Simulation summary

perovskite (SrTiO3)_8 containing 4 substitutional Ca at Sr positions (one quasi-random supercell, (111)-oriented film, +2% epitaxial strain, P1 symmetry) was studied in DFT (LDA) (remark: not checked against measurements), where its mean in-plane stress (positive for tension) equals 6.7 GPa.